Calculated properties

crystal, symmetry, system, theory, remark, "Eg (DMFT, paramagnetic) [eV]", "max. long-lived local moment mz (DMFT, PM phase) [Bohr magnetons]", largest equal-time local moment along one axis in DMFT [Bohr magnetons]
MnO3Sm, #62, "double counting: following, kelvin: 600", "PBEsol+DMFT at 600 K, paramagnetic", 4f levels left out; 4f moments left out, 1.2, 3.90, 3.97